DFT results

Crystal & System & Functional & Remark & Energy of segregation from the same kind of site in bulk NiAl to the most stable site (negative if bound) [eV] \\
\hline
Σ5 (310)[001] symmetric tilt GB in CsCl-type NiAl with Mn on Ni sites & 1.29 solutes per nm² of boundary & DFT (r2SCAN) & not checked against measurements & -0.69 \\